DFT results

According to PBE+D3(BJ), a carbon substitutional on nitrogen in germanium nitride (Ge3N4) in I-43d (1 in 16) has a total magnetic moment per cell of 1 Bohr magnetons and a maximum local spin moment of 0.734 Bohr magnetons.
At the rev-vdW-DF2 level, neutral interstitial lithium in boron nitride (BN) in P-6m2 (48-atom cell) (remark: doubtful: the moment doesn't fit the electron count, so bands are partly filled on this k-mesh) shows a total magnetic moment per cell of 0.854 Bohr magnetons and a maximum local spin moment of 0.152 Bohr magnetons.
According to PBEsol, a neutral indium antisite on the arsenic site in AsGa2In2P3 in R3m (32-atom cell) (remark: doubtful) has a total magnetic moment per cell of 0.199 Bohr magnetons and a maximum local spin moment of 0.030 Bohr magnetons.
At the PBEsol level, a neutral yttrium vacancy defect in lanthanum yttrium oxide (LaYO3) in P3m1 (30-atom cell) shows a total magnetic moment per cell of 2.998 Bohr magnetons and a maximum local spin moment of 0.305 Bohr magnetons.
At the PBEsol level, an iron substitutional on tungsten (next to 6 S) in a sheet of MoS4Se2W2 (16.7% Fe) (remark: doubtful: the moment doesn't fit the electron count, so bands are partly filled on this k-mesh) shows a total magnetic moment per cell of 1.791 Bohr magnetons and a maximum local spin moment of 1.065 Bohr magnetons.
According to PBEsol, a neutral zinc vacancy defect in defect chalcopyrite zinc aluminum selenide (35-atom cell) has a total magnetic moment per cell of 1.999 Bohr magnetons and a maximum local spin moment of 0.325 Bohr magnetons.
At the r2SCAN+D3(BJ) level, a neutral Be vacancy in alpha-BeCl2 in Ibam (30-atom cell) shows a total magnetic moment per cell of 2 Bohr magnetons and a maximum local spin moment of 0.398 Bohr magnetons.
At the HSE03 level, a neutral titanium vacancy defect in titanium orthosilicate (TiSiO4) in Cmmm (24-atom cell) (remark: doubtful) shows a total magnetic moment per cell of 3.996 Bohr magnetons.
According to PBE+D3(BJ), a neutral bismuth vacancy defect (site 1 of 2) in ordered Bi2S1.5Te1.5 in P-1 (30-atom cell) has a total magnetic moment per cell of 1 Bohr magnetons and a maximum local spin moment of 0.269 Bohr magnetons.
According to r2SCAN, a neutral strontium vacancy defect in cubic perovskite strontium chromite in Pm-3m (40-atom cell) has a total magnetic moment per cell of 0.081 Bohr magnetons and a maximum local spin moment of 1.435 Bohr magnetons.
According to PBE, a molybdenum substitutional on tantalum (5-fold site) in NbO5Ta in Pmm2 (1 in 4) (remark: doubtful) has a total magnetic moment per cell of 0.332 Bohr magnetons and a maximum local spin moment of 0.117 Bohr magnetons.
According to r2SCAN, the neutral nitrogen self-interstitial in aluminum nitride (AlN) in F-43m (32-atom cell) has a total magnetic moment per cell of 1 Bohr magnetons.
At the LDA level, a neutral Zn vacancy in ZnCdTi2O6 in R3 (40-atom cell) shows a total magnetic moment per cell of 1.996 Bohr magnetons and a maximum local spin moment of 0.131 Bohr magnetons.
At the PBE level, an aluminum substitutional on silicon (site 2 of 2) in HfO8Si2Zr in I-4m2 (1 in 6) (remark: doubtful) shows a total magnetic moment per cell of 0.000 Bohr magnetons and a maximum local spin moment of 0.000 Bohr magnetons.
At the r2SCAN+rVV10 level, a neutral Hf vacancy in HfZrSe4 in P-3m1 (24-atom cell) (remark: doubtful: the moment doesn't fit the electron count, so bands are partly filled on this k-mesh) shows a total magnetic moment per cell of 2.525 Bohr magnetons and a maximum local spin moment of 0.272 Bohr magnetons.
At the PBEsol level, a neutral lithium vacancy defect in ferroelectric lithium niobate in R3c (40-atom cell) shows a total magnetic moment per cell of 0.998 Bohr magnetons and a maximum local spin moment of 0.091 Bohr magnetons.
At the RPBE level, a neutral tin vacancy defect in zinc tin nitride (ZnSnN2) in R3m (28-atom cell) (remark: doubtful: the moment doesn't fit the electron count, so bands are partly filled on this k-mesh) shows a total magnetic moment per cell of 1.699 Bohr magnetons and a maximum local spin moment of 1.073 Bohr magnetons.
At the LDA level, a neutral nitrogen vacancy defect (next to 1 Al, 2 Ga and 1 Sc) in Al2GaN4Sc in Pm (32-atom cell) (remark: doubtful: the moment doesn't fit the electron count, so bands are partly filled on this k-mesh) shows a total magnetic moment per cell of 0.774 Bohr magnetons and a maximum local spin moment of 0.216 Bohr magnetons.
At the HSE06 level, a neutral arsenic antisite on the germanium site (site 1 of 2) in a sheet of AsGeSe (24-atom cell) (remark: doubtful) shows a total magnetic moment per cell of 1 Bohr magnetons.
At the PBE level, a molybdenum substitutional on tantalum in beta-NOTa (1 in 8) shows a total magnetic moment per cell of 1 Bohr magnetons.
According to r2SCAN, a neutral iron antisite on the scandium site in Fe2O6RuSc in R3 (40-atom cell) (remark: doubtful) has a total magnetic moment per cell of 0.992 Bohr magnetons and a maximum local spin moment of 3.776 Bohr magnetons.
At the LDA level, a neutral silicon vacancy defect in zinc metasilicate (ZnSiO3) in R32 (40-atom cell) (remark: doubtful: the moment doesn't fit the electron count, so bands are partly filled on this k-mesh) shows a total magnetic moment per cell of 1.868 Bohr magnetons and a maximum local spin moment of 0.274 Bohr magnetons.
At the PBE+D3(BJ) level, a neutral tin vacancy defect in a sheet of tin diselenide (SnSe2) (36-atom cell) shows a total magnetic moment per cell of 4 Bohr magnetons and a maximum local spin moment of 0.553 Bohr magnetons.
According to PBEsol, Se substituting for Cl in CsKHCl in P4mm (1 in 8) (remark: doubtful: the moment doesn't fit the electron count, so bands are partly filled on this k-mesh) has a total magnetic moment per cell of 0.654 Bohr magnetons and a maximum local spin moment of 0.111 Bohr magnetons.